| Crystal | Theory | Result |
|---|---|---|
| BaF2 (111) [Fm-3m] deposited on La2O3 (0001) [P-3m1] | r2SCAN+rVV10 | work of separation 0.585 J/m²; shortest distance across 2.51 Å; interface dipole -1.15 eV |
| Cu (100) [Fm-3m] deposited on TaC (100) [Fm-3m] | r2SCAN+rVV10 | work of separation 2.35 J/m²; shortest distance across 2.02 Å; contact potential 1.12 eV |